Simulation summary

Compound	System	Functional	Remark	Calculated mean energy of the Te p in-gap level relative to the valence band maximum [eV]	Calculated low-energy edge of the Te p gap level, E − EV [eV]	Calculated upper bound of the Te p-derived gap state, referenced to the valence band edge [eV]	Electron occupancy of the Te p-derived defect level in the gap [%]	Te p gap level, fraction on Te [%]
diamond (Fd-3m) with Te on 1.56% of the C sites (2.8×10²¹ cm⁻³)	periodic array of neutral dopants, at the undoped r2SCAN lattice, site symmetry 3m, no spin-orbit coupling	r²SCAN	not checked against measurements; another form is close in energy, and other methods may prefer it	3.65	3.19	3.87	100	35